CaCu4Ga8 in I4/mmm; DFT (r2SCAN); energy width ΔE of the hyperbolic window: 0.00 eV; avg. Im ε_inter for λ from 800 to 2500 nm: 68
Y4Ag2In5 in P2/m, no. 10; DFT (r2SCAN); energy width ΔE of the hyperbolic window: 0.00 eV; avg. Im ε_inter for λ from 800 to 2500 nm: 34
PdSc6Se3S2 in C2/m, no. 12; DFT (r2SCAN); energy width ΔE of the hyperbolic window: 0.00 eV; avg. Im ε_inter for λ from 800 to 2500 nm: 28
SrPd2In3 in Cmcm; DFT (r2SCAN); energy width ΔE of the hyperbolic window: 0.00 eV; avg. Im ε_inter for λ from 800 to 2500 nm: 31